Compound & Case & Theory & Shortest Co-Ni distance [Å] & Shortest Co-Al distance [Å] & Bader charge of the Co solute [e] & Expansion normal to the boundary, relative to the clean one [Å] \\
\hline
cobalt replacing aluminum at a Σ5 (210)[001] symmetrical tilt boundary in CsCl-structured NiAl & solute coverage 2.73 atoms/nm² & r2SCAN & 2.50 & 2.64 & -0.28 & -0.06 \\